Within DFT-r2SCAN, a Zn atom (bonded to 4 O; 3.89 Å from the defect) at an O vacancy holding one H (charge -1; as H on metal; the missing O was bonded to 1 Ga and 2 Zn; nearest metals Zn at 1.6 Å, Ga at 1.7 Å, Zn at 2.1 Å, Zn at 3.2 Å and Ga at 3.3 Å) in amorphous In-Ga-Zn oxide (In:Ga:Zn = 1:1:2) (remark: not checked against measurements; a learned potential made the glass; it may ionize in a larger cell; metals trap two of the electrons, and in HSE06 such forms are almost never as stable as charge +1; without the cell's charged background, about 0.2 eV higher per unit of positive charge; with the core hole its sign may differ) is found to have an initial-state Zn 1s binding-energy shift (relative to its element's mean in the defect-free film) of 0.20 eV and an initial-state Zn 1s binding-energy shift (relative to the same atom without the defect) of -0.01 eV.

The recoil ejection of P from the surface of (110) face of InP with no adsorbed species (one trajectory, P atom with 3 P-In bonds to the surface, 0.01 Å down from the highest atom, given 6.967 eV at 50° from the outward surface normal, random unshadowed azimuth, cell area 1.47 nm², T = 0 K) was studied in r2SCAN molecular dynamics, where its gain in potential energy (at 127.93 fs) equals 5.06 eV.

Within RPBE, Mn on the Sc site at the coincidence interface between Al3Sc(111) and Ti-terminated TiN(111) (Γ = 1/0.87 atoms/nm², 1:4 interface supercell, twisted by 0°, TiN lattice strained -3.4% and -3.4%) (remark: not checked against measurements; an idealized interface, with no sites tried inside the TiN) is found to have a segregation energy from a substitutional site in bulk Al3Sc (negative if bound) (most stable site) of -0.76 eV.

Within HSE06-D3(BJ)//r2SCAN+rVV10, the ligand transfer F* + BCl3 → Cl* + BFCl2, which hands Cl to the added Zr atom (originally bonded to 6 F) on β-ZrF4(100) plus one ZrF4 formula unit (A = 1.54 nm² per surface cell) (remark: not checked against measurements) is found to have an adsorption energy before reaction (negative if bound) of -0.64 eV, a reaction energy (from the separated reactants to the separated products) of -0.34 eV, a reaction energy (from the separated reactants to the adsorbed products, before desorption) of -0.62 eV and a desorption energy of the gaseous product of 0.29 eV.

Within DFT-r2SCAN, I in an interstitial position in titanium aluminum nitride (TiAlN2) (I4_1/amd, tetragonal) (I replaces N and the displaced N goes off-lattice (lowest-energy site), neighbours 3 Al/3 Ti/11 N) is found to have a vibrational energy ħω of I in the fixed host (lowest of three modes) of 27 meV, a vibrational energy ħω of I in the fixed host (middle of three modes) of 29 meV and a vibrational energy ħω of I in the fixed host (highest of three modes) of 33 meV.

Within DFT-HSE06, HfO2:(Sr,Mo) in the polar Pca2₁ phase, on 3.12% and 3.12% of cation sites respectively (cell and ions relaxed to zero stress, single Hf30SrMoO64 SQS cell, single-domain state, 1 along the long axis, 3 along P measured from the fluorite phase) (remark: not checked against measurements) is found to have a piezoelectric constant d33 of -2.2 pm/V, a piezoelectric constant d31 of -11.1 pm/V, a piezoelectric constant d32 of -1.3 pm/V, a piezoelectric constant d15 of -6.6 pm/V, a piezoelectric constant d24 of 6.1 pm/V and a piezoelectric constant d33,f of a clamped film (along c) of -4.65 pm/V.

Within DFT-r2SCAN, an O atom (bonded to 3 In and 1 Zn; 3.85 Å from the defect) at interstitial H (charge +1; as a hydroxyl; nearest metals In at 2.3 Å, In at 2.6 Å, In at 2.7 Å, In at 2.9 Å and In at 3.3 Å) in amorphous multicomponent oxide with In, Ga and Zn cations in a mole ratio of 3:1:1 (remark: not checked against measurements; a learned potential made the glass; includes a lasting rearrangement of the glass; without the cell's charged background, about 0.2 eV higher per unit of positive charge; with the core hole its sign may differ) is found to have an initial-state O 1s binding-energy shift (relative to its element's mean in the defect-free film) of 0.38 eV and an initial-state O 1s binding-energy shift (relative to the same atom without the defect) of -0.03 eV.

Within DFT-HSE06, an N atom (bonded to 3 Si at 1.66 to 1.73 Å; 2.3 Å from the defect's centre; 3.9 Å into the amorphous Si3N4 from the interface at the N face (000-1) of Al0.25Ga0.75N) at an N vacancy (charge -1; 4.0 Å into the amorphous Si3N4 from the interface at the N face (000-1) of Al0.25Ga0.75N) in a stack of Si3N4/Al0.25Ga0.75N (polar faces) (remark: one small model of the interface; a bond of the stack has broken) is found to have an intrinsic-atomic-orbital (IAO) charge of N (ground state) of -1.14 e.

Within DFT-HSE06, interstitially incorporated C close to where the Al2O3 film meets the 4H-SiC(0001) substrate (4.0 Å into the amorphous Al2O3 from interface 2, the C face, (000-1), of 4H-SiC against Al2O3, bonded to 1 Al + 2 O at charge +2, bonded to 5 Al at charge -4) (remark: one site in one model; includes a wider rearrangement of the stack; not converged with the cell's size; its depth differs with its charge; this method missed its lab check) is found to have an effective correlation energy U (charge 0) of 2.50 eV, an effective correlation energy U (charge -1) of -1.16 eV and an effective correlation energy U (charge -2) of 0.36 eV.

Within r2SCAN ΔSCF on r2SCAN+rVV10 geometries, an F atom (in ClF2; bonded to Cl; F-Cl 1.64 Å) of reacted ClF3 (split into ClF2 (on O) and F (on Ti)) on bare anatase TiO2(101) (coverage 0.86 per nm²) (remark: not checked against measurements; other products may be lower; less sure, as electrons probably drifted into a level that the hole pulls down) is found to have a core-level F 1s binding-energy shift (relative to F bonded to Cl in gaseous ClF3, a mean over 3 such atoms) of -1.06 eV and a final-state (screening) part of the F 1s shift (relative to F bonded to Cl in gaseous ClF3, a mean over 3 such atoms) of -2.09 eV.

Within r2SCAN+rVV10, a surface F atom (bonded to Hf; 0.4 Å below the adsorbate-free surface's top heavy atom) beside intact adsorbed N2H4 on fluorinated (-111) facet of m-HfO2 (θ_F = 18.3 nm⁻²) (0.76 nm⁻² coverage) (remark: the surface is metastable, as it has a lower form; a bond of the surface opens) is found to have a bond length F-Hf of 1.91 Å.

Within G0W0@ωB97X-D3(BJ)//ωB97X-D3(BJ), gaseous GaF3(C2H4) (name: (ethylene)trifluorogallium) is found to have a binding energy of occupied level 1 (counted from the highest, with levels of like energy grouped) of 12.6 eV.

a near-interface Ge vacancy in GeO2/Ge(001) (2.1 Å past interface 1 into germanium, position bonded to 4 Ge, electron chemical potential at the Ge VBM, atomic chemical potential from Ge) was studied in DFT-HSE06 (remark: one site in one model; includes a wider rearrangement of the stack; its rebonding leaves an atom further out short of a bond; not converged with the cell's size; not checked against measurements), where its formation energy (charge -4) equals 4.48 eV.

the breaking of the Sc-O bond by aqueous F⁻ in scandium silicate modeled as the cluster Sc(OH)2(H2O)-OSi(OH)3 (microsolvated by 3 extra waters, 1 mol/L etchant, metal binds the entering ligand first) was studied in ωB97M-V/SMD//B3LYP-D4 (remark: this method missed its lab check; includes the metal's uptake of water; the metal may hold too few waters; forms with a further bridge, which can be much lower, were left out), where its electronic energy of the reactant complex relative to the separated reactants equals -136.1 kJ/mol, its electronic energy of the first transition state relative to the separated reactants (Sc-F forms) equals -109.2 kJ/mol, its electronic energy of the first intermediate relative to the separated reactants (with the bond whole and a new group other than water on the metal) equals -149.6 kJ/mol, its electronic energy of the second transition state relative to the separated reactants (2 H transfers) equals -103.4 kJ/mol, its electronic energy of the second intermediate relative to the separated reactants (with the bond whole and a new group other than water on the metal) equals -125.7 kJ/mol and its electronic energy of the third transition state relative to the separated reactants (Sc-O breaks) equals -109.6 kJ/mol.

Within HSE06 ΔSCF on r2SCAN geometries, B on Ga's site next to Zn on Ga's site in zinc-blende GaAs (F-43m) (charge -1, atom: Zn with 4 As at 2.44 to 2.47 Å, part of the defect) (remark: such values missed their lab check, which had only other elements; one k-point can split like atoms by about 0.3 eV) is found to have a core-level Zn 2p binding-energy shift (relative to Zn on Ga's site at charge -1) of 0.03 eV.

Within PBEsol on r2SCAN geometries, dissolved Mo in IrSi (Pnma) (rich limits set by the pure elements or spontaneous vacancies, ignoring other compounds) (remark: not checked against measurements) is found to have an equilibrium activation energy of diffusion as an interstitial, from its most stable site (Ir-rich) of 3.39 eV and an equilibrium activation energy of diffusion as an interstitial, from its most stable site (Si-rich) of 4.79 eV.

Within RPBE//r2SCAN+rVV10, the ligand transfer F* + SOCl2 → Cl* + SOFCl, which hands Cl to a top In atom (originally bonded to 3 O and 3 F) on fluorine-terminated bixbyite-type In2O3(111) with a F surface density of 3.4 nm⁻² (A = 1.78 nm² per surface cell) (remark: not checked against measurements; the reagent may bind far more strongly at the surface's O) is found to have an adsorption energy before reaction (negative if bound) of 0.24 eV.

an O vacancy with added N near the interface of orthorhombic Hf0.5Zr0.5O2(100) on amorphous Al2O3 (0.7 Å into the a-Al2O3 from interface 1) was studied in DFT-r2SCAN (remark: one site in one model; shallow levels aren't counted; the passivant doesn't stay bonded at the defect; the defect moves or rebonds away from this site; includes a wider rearrangement of the stack; a more oxidized form may be more stable), where its stable charge with the Fermi level at the VBM of orthorhombic Hf0.5Zr0.5O2 equals 5 e and its stable charge with the Fermi level at the CBM of orthorhombic Hf0.5Zr0.5O2 equals -1 e.

HfO2:(Sc,W) in the polar Pca2₁ phase, on 12.5% and 6.25% of cation sites respectively (cell and ions relaxed to zero stress, single Hf26Sc4W2O64 SQS cell, single-domain state, 1 along the long axis, 3 along P measured from the fluorite phase) was studied in r2SCAN+rVV10 (remark: not checked against measurements), where its piezoelectric constant d33 equals -2.2 pm/V, its piezoelectric constant d31 equals -5.0 pm/V, its piezoelectric constant d32 equals -2.0 pm/V, its piezoelectric constant d15 equals -4.4 pm/V, its piezoelectric constant d24 equals 6.2 pm/V and its piezoelectric constant d33,f of a clamped film (along c) equals -4.11 pm/V.

Within RPBE ΔSCF on r2SCAN+rVV10 geometries, a surface Pd atom (bonded to 9 Pd, and to N and Si of the adsorbate; 0.1 Å above the adsorbate-free surface's top heavy atom) beside reacted SiH(NMe2)3 (split into C6H18N3Si (on Pd) and H (on Pd)) on clean Pd(111) surface (0.95 nm⁻² coverage) (remark: its lab check passed, but had no case like this; other products may be lower) is found to have a core-level Pd 3d5/2 binding energy (from the Fermi level, calibrated to one measured line) of 335.50 eV and a core-level Pd 3d5/2 binding-energy shift (relative to the substrate's own line) of 0.41 eV.

layered hexagonal AlN alloyed with Ga and La (4.17% and 4.17% of the cation sublattice, respectively), flat layers imposed (zero pressure, one Al44Ga2La2N48 SQS) was studied in DFT-PBEsol (remark: not checked against measurements), where its lattice constant a equals 3.343 Å and its lattice constant c equals 4.254 Å.

the gas-phase dissociative electron attachment e⁻ + CrO2Et2 → CrO2Et + C2H5⁻ was studied in ωB97M-V//ωB97X-D3(BJ) (remark: not checked against measurements; the double hybrid and the other functionals disagree), where its thermochemical threshold energy at 0 K equals 2.00 eV.

Within DFT-r2SCAN, a Zn atom (bonded to 3 O; to 4 O without the defect; 2.05 Å from the defect) at an O vacancy with one H 2.6 Å away (charge -1; as H on metal; the missing O was bonded to 4 Zn; the metals nearest to the vacant site are Zn at 1.5 Å, Zn at 1.6 Å, Zn at 1.8 Å, Zn at 2.1 Å and Zn at 3.5 Å) in amorphous oxide of Ga and Zn in the atomic ratio 1:2 (remark: such values missed their lab check; a learned potential made the glass; metals trap two of the electrons, and in HSE06 such forms are almost never as stable as charge +1) is found to have a quadrupole coupling C_Q of ⁶⁷Zn of 34.1 MHz and a field-gradient asymmetry η of 0.77.

the aqueous cleavage of the Si-C bond of SiF3-CH2F (a cluster model of a low-k film, as made or after a plasma) by HF (3 further explicit waters, etchant at 1 mol/L, associative path) was studied in PBE0-D3(BJ)/SMD//B3LYP-D4 (remark: this method missed its lab check), where its Gibbs energy of the reactant complex relative to the separated reactants (25 °C) equals 32.0 kJ/mol, its Gibbs energy of the first transition state relative to the separated reactants (Si-F forms, Si-O forms and H transfer, 25 °C) equals 72.0 kJ/mol, its Gibbs energy of the intermediate relative to the separated reactants (adduct, 25 °C) equals 32.1 kJ/mol, its Gibbs energy of the second transition state relative to the separated reactants (Si-C breaks and H transfer, 25 °C) equals 128.0 kJ/mol and its Gibbs energy of the product complex relative to the separated reactants (25 °C) equals -98.3 kJ/mol.

La on the Hf site in HfZrO4 (hafnium zirconate) (Pc, monoclinic) (total magnetic moment 3 μB for q = +2 and 2 μB for q = +1) was studied in HISS (remark: the same atoms are lower as another defect; the spin is unsure; the host itself traps this carrier about as well; this method missed its lab check), where its transition level above valence band (+2/+1) equals 0.92 eV and its transition level below conduction band (+2/+1) equals 5.57 eV.

Within DFT-r2SCAN, a freestanding 1.5 nm thick membrane with (100) surface orientation, made of Nb3Al (triniobium aluminide) (Pm-3n, cubic) (11 atomic planes, top and bottom surfaces both Al/Nb-terminated, 300 K, in-plane transport along the more conductive <100> direction) (remark: not checked against measurements; magnetic here, unlike the bulk, perhaps spuriously; functionals differ widely on its moments) is found to have a ballistic conductance per width of 7.06 G₀/nm, a ballistic conductance per cross-sectional area of 0.366 ×10¹⁵ S/m², a ratio to the bulk's ballistic conductance per area of 0.379, a ratio to the bulk's conductivity (at the same constant relaxation time) of 0.199 and a share of the ballistic conductance in the majority spin channel of 49 %.

Within DFT-HSE06, Re on the C site in Si2CN4 (silicon carbodiimide nitride) (Aea2, orthorhombic) (remark: a charge may not be stable; the carriers may be the host's own) is found to have a highest stable charge of 3 e.

Within DD-r2SCAN, Ag on the Si site in alpha-quartz silicon dioxide (P3_221, trigonal) (net magnetization 1 μB (q = -2), 0 μB (q = -3), metastable geometry for q = -2) (remark: an unsure charge correction) is found to have a transition level above valence band (-2/-3) of 7.75 eV and a transition level below conduction band (-2/-3) of 2.83 eV.

The etch step *GaCl + Cl2(g) → *GaCl-Cl + Cl (on 1 P), where Cl is shared with Ga (Cl2 splitting its Cl-Cl bond; once the site has reacted with 1 Cl2) on uncovered GaP (110) crystal face (1.25 nm² slab model) was studied in r2SCAN+rVV10 (remark: the molecule first splits at other atoms; the saddle covers only a later part of the step), where its change in the cell's outward dipole (at the transition state, from the surface before the step) equals 0.01 e Å.

the homogeneous gas-phase silylation step ZrF4 + SiHCl3 → Zr(SiCl3)F3 + HF was studied in ωB97M-V//ωB97X-D3(BJ) (remark: not checked against measurements; DFT didn't confirm the whole path), where its transition-state enthalpy at 298 K (relative to the separated reactants, singlet path, step 1 of 2) equals 160.4 kJ/mol.

An In atom (bonded to 6 O; 3.63 Å from the defect) at an O vacancy holding two H (charge 0; as two H on metals; the missing O was bonded to 4 In; nearest metals In at 2.1 Å, In at 2.2 Å, In at 2.3 Å, In at 2.4 Å and Ga at 3.2 Å) in amorphous multicomponent oxide with In, Ga and Zn cations in a mole ratio of 4:1:1 was studied in LAK on r2SCAN geometries (remark: such values missed their lab check, which had only other elements; a learned potential made the glass; the sign means little, as η is near 1), where its quadrupole coupling C_Q of ¹¹⁵In equals 148 MHz.

The ligand transfer F* + B(OCH3)3 → OCH3* + BF(OCH3)2, which hands OCH3 to a top La atom (originally bonded to 9 F) on LaF3(0001) (1.33 nm² cell) was studied in r2SCAN+rVV10 (remark: other bonds change too), where its zero-point correction to the reaction energy (from the separated reactants to the separated products) equals -0.03 eV.